Q: What does GGA-PBEsol give for WP4 in C2/c?
A: The average distance from the W site to its 6 nearest neighbors is 2.419 Å.

Q: What does r²SCAN give for WTa$_{2}$N$_{3}$ in Cm?
A: The average distance from the W site to its 6 nearest neighbors is 2.214 Å.